Calculated properties

Q: What does HSE06 hybrid DFT give for an iron dopant on a scandium site (Fe_Sc) in C-type scandium oxide (lattice site of multiplicity 8 and Wyckoff letter a, bonded to 6 O, bond lengths averaging 2.12 Å)?
A: The distance from the Fe atom to its nearest neighbour, O (charge +3) is 1.88 Å, the displacement of the Fe atom from the lattice site (charge +3) is 0.00 Å, the distance from the Fe atom to its nearest neighbour, O (charge +2) is 1.89 Å, the displacement of the Fe atom from the lattice site (charge +2) is 0.00 Å, the distance from the Fe atom to its nearest neighbour, O (charge +1) is 1.88 Å and the displacement of the Fe atom from the lattice site (charge +1) is 0.00 Å.